{"compound": "Ti2AlC (0001) [P6_3/mmc] grown on HfMo2 (111) [Fd-3m]", "method": "r²SCAN+rVV10", "W_sep [J/m^2]": 5.41, "shortest interatomic distance across the interface [Å]": 2.78, "work function of Ti2AlC minus that of HfMo2 [eV]": 0.04}
{"compound": "CdP2 (100) [Pna2_1]/Cu2ZnSnS4 (100) [I-4] heterointerface", "method": "r²SCAN+rVV10 with HSE06 band edges", "valence band step from Cu2ZnSnS4 to CdP2 [eV]": -0.08, "conduction band step from Cu2ZnSnS4 to CdP2 [eV]": 0.71}
{"compound": "Dy2O3 (110) [Ia-3] grown on InGaAs2 (112) [P-4m2] [zincblende (110)]", "method": "r²SCAN+rVV10", "W_sep [J/m^2]": 0.73, "shortest interatomic distance across the interface [Å]": 1.93, "interface dipole Δ [eV]": -1.80}
{"compound": "BeAl2O4 (101) (olivine type) covered by Al (001)", "method": "r²SCAN+rVV10", "remark": "this method failed a lab check: a work of adhesion's change between two substrates", "W_sep [J/m^2]": 1.22, "adhesion energy W_ad (capped at twice the metal's surface energy) [J/m^2]": 1.22, "Young's contact angle [deg]": 89}
{"compound": "monolayer CdPSe3 stacked on monolayer In2Se3-tet", "method": "r²SCAN+rVV10 with HSE06 band edges", "conduction band step from In2Se3-tet to CdPSe3 [eV]": 0.131}
{"compound": "AlGaAs2 (001) with an YSi overlayer", "method": "DFT (r2SCAN)", "specific interfacial energy [J/m^2]": -0.86}
{"compound": "Cu2GeTe3 (010) [Imm2] grown on Ag3PO4 (110) [P-43n]", "method": "r²SCAN+rVV10", "remark": "this method failed a lab check: work of separation", "W_sep [J/m^2]": 0.83}
{"compound": "Si (110) with a Ti2Ga overlayer", "method": "r²SCAN with HSE06 band edges", "remark": "this method failed its lab check", "Schottky barrier to the conduction band [eV]": 0.37, "Schottky barrier to the valence band [eV]": 0.75}
{"compound": "AlSb (110) [F-43m]/AgInSe2 (110) [I-42d] heterointerface, coincidence cell 4", "method": "r²SCAN+rVV10", "remark": "this method missed its lab check", "valence band step from AgInSe2 to AlSb [eV]": 0.72, "conduction band step from AgInSe2 to AlSb [eV]": 1.64}
{"compound": "Pt2Si (112) [I4/mmm] grown on PdCoO2 (01-12) [R-3m]", "method": "r²SCAN+rVV10", "W_sep [J/m^2]": 1.90, "shortest interatomic distance across the interface [Å]": 1.73, "work function of Pt2Si minus that of PdCoO2 [eV]": 0.29}
{"compound": "largely disordered NiTi on amorphous Al2O3 with 2 O/nm² between them", "method": "DFT (r2SCAN)", "remark": "a learned potential made the glass; this method failed its lab check", "effective gate work function φ_m,eff [eV]": 3.787}
{"compound": "Al2O3 with a crystalline HfScN2 overlayer, interfacial oxygen 4.5 nm⁻²", "method": "r²SCAN with HSE06 band edges", "remark": "a learned potential made the glass; doubtful", "Schottky barrier to the valence band [eV]": 3.593}